DFT results

compound	space group	case	theory	remark	result
CH3O on Mo(321) with 3.0 preadsorbed (CH3)3CN per nm²	-	1.67 nm² of surface per periodic cell	rev-vdW-DF2	this method missed its lab check on clean surfaces; the layer has a lower arrangement that the search missed; the search may have missed a lower arrangement of the layer; the clean surface's cell may differ in width	change in adsorption energy relative to the clean surface (positive = weaker binding) 0.19 eV
α-cristobalite SiO2(101) with 4.9 single silanols per nm²	-	reaction O-VO(OiPr)2* + H2O → O-VO(OH)(OiPr)* + iPrOH (co-reactant's ligand exchange; following O-H* + VO(OiPr)3 → O-VO(OiPr)2* + iPrOH; the grafted V is bonded to one O of the surface), 1.63 nm² cell	r2SCAN+rVV10	the reference surface relaxed to a lower form	change in activation energy on including ZPE, with the adsorbed state as the initial state -0.07 eV; difference in zero-point energy between the transition state and the separated reactants 0.04 eV; ZPE shift of the initial-state adsorption energy (before reaction) 0.11 eV; change in zero-point energy from the separated reactants to the separated products 0.11 eV
amorphous Ga-Zn-O with Ga:Zn = 1:5	-	Zn atom (bonded to 4 O; 3.84 Å from the defect) at an O vacancy holding one H (charge +1; as H on metal; the missing O was bonded to 1 Ga and 2 Zn; nearest metals Zn at 1.7 Å, Zn at 1.9 Å, Ga at 2.4 Å, Zn at 2.8 Å and Zn at 2.8 Å)	DFT-r2SCAN	such values missed their lab check; a learned potential made the glass	QCC C_Q for Zn-67 -15.4 MHz; asymmetry parameter η of the electric field gradient tensor 0.66
OH-terminated α-Al2O3(0001) with a bridging-OH coverage of 15.3 per nm²	-	reaction O-H* + (O)2BCl* → (O)3B* + HCl (later ligand exchange; following O-H* + BCl3 → O-BCl2* + HCl and then O-H* + O-BCl2* → (O)2BCl* + HCl; the grafted B is bonded to two O and one OH of the surface), cell cross-section 1.37 nm² parallel to the surface	rev-vdW-DF2//r2SCAN+rVV10	r2SCAN+rVV10 missed its lab check on barriers	energy barrier 0.19 eV; reverse activation energy from the adsorbed products 0.40 eV; max(Ej − Ei) over all states i and later states j of the reaction path, including the desorbed state 0.49 eV
the product complex of the gas-phase protolysis Al(N(CH3)2)3 + PH3 → Al(N(CH3)2)2(PH2) + HN(CH3)2	-	singlet	PW6B95-D3(BJ)//ωB97X-D3(BJ)	not checked against measurements	relative enthalpy ΔH at 298 K (isolated reactants taken as zero) -70.3 kJ/mol
Ir(C2H4)* decomposition to Ir* + C2H4* on Ir(111) in the presence of 5.8 preadsorbed N per nm²	-	1.03 nm² of surface per periodic cell	RPBE//rev-vdW-DF2	the surface itself rearranges; the clean surface was searched harder than the layer; only an estimate, as no saddle converged	transition-state energy relative to that on the clean surface, both referenced to the gas phase 1.32 eV
VSi2	P6222	antisite disorder, long-range order parameter 0.50, where 1 is ordered and 0 random, begun with parallel moments	r2SCAN on PBEsol geometries	the lattice partly rebuilt itself on relaxing; a cell changed shape, which a film might not allow; this functional tends to overestimate metals' moments	average magnitude of the atomic magnetic moments 0.02 μ_B; max. abs. site magnetic moment 0.86 μ_B
ZrCp(NMe2)3 adsorbed on bare monoclinic HfO2(001)	-	undissociated, 0.95 molecules/nm²	r2SCAN+rVV10	not checked against measurements; partly dissociated, with a bond stretched by over 18%; the surface is metastable, as it has a lower form; a bond of the surface opens	electronic adsorption energy ΔE_ads, exothermic negative -4.27 eV